Simulation summary

β-Si3N4, Si_i, charge +2 by r2SCAN -> Bader charge of N (one atom 2.8 Å from the defect's centre) -2.30 e, Bader charge of N (one atom 2.9 Å from the defect's centre) -2.29 e, Bader charge of N (one atom 3.0 Å from the defect's centre) -2.29 e, Bader charge of Si (one atom 3.0 Å from the defect's centre) 3.08 e, Bader charge of Si (mean over 2 atoms 3.1 Å from the defect's centre) 3.08 e, Bader charge of N (one atom 3.1 Å from the defect's centre) -2.30 e